First-principles data

[r²SCAN with HSE06 band edges] Hg2ZnS3 (space group Cmc21), Zn vacancy, in the growth that favours it most (remark: further charges may be stable): formation energy E_f of the defect with charge -2 for a Fermi level at the top of the valence band = 3.00 eV